Computed values

Crystal & Case & Functional & Remark & Result \\
\hline
amorphous SiN:H network in which H makes up 20% of the atoms (Si44N62H26 cell) & reaction Si-N + H2O → Si-OH + H-N of one molecule with one Si-N bond, in the activated complex formed at one typical 1.8 Å bond, where the attacked Si has 4 N ligands and the departing N binds 3 Si at 113° and 140° to that bond & r2SCAN+rVV10 & the glass is a bond-switching model; the attacked bond doesn't fully break & magnitude of the imaginary frequency with all other glass atoms fixed 1041 cm⁻¹; separation between the Si under attack and the departing N 1.97 angstrom; separation between the Si under attack and the incoming molecule's O 1.97 angstrom; distance d(O–H) between the molecule's O and the H being transferred 1.23 angstrom; internuclear distance r from the migrating H to the leaving-group N 1.26 angstrom \\
a-SiCN:H with 39 at.% H (modeled as Si36N22C28H54) & reaction Si-CH3 + H2 → Si-H + CH4 of one molecule with one Si-CH3 bond, at the saddle point for cleavage of one 1.86 Å bond selected for a low-lying TS, attacked Si coordinated to 3 N and 1 C, departing C to 3 H and 1 Si at 109°, 112° and 113° relative to that bond & r2SCAN+rVV10 & the glass is a bond-switching model; other bonds change too & magnitude of the imaginary frequency with all other glass atoms fixed 1211 cm⁻¹; separation between the Si under attack and the departing C 2.16 angstrom; distance between the attacked Si and the attacking H of the molecule 1.64 angstrom; interatomic distance between the reacting molecule's attacking H and the migrating H 1.14 angstrom; internuclear distance r from the migrating H to the leaving-group C 1.36 angstrom \\